Simulation summary

- PN2H (P212121), holes: HSE06+SOC Seebeck coefficient at 300 K (doping 1e+18 per cm³) 538 μV/K, Seebeck coefficient at 300 K (doping 1e+19 per cm³) 341 μV/K, Seebeck coefficient at 300 K (doping 1e+20 per cm³) 158 μV/K, Seebeck coefficient at 300 K (doping 1e+21 per cm³) 45 μV/K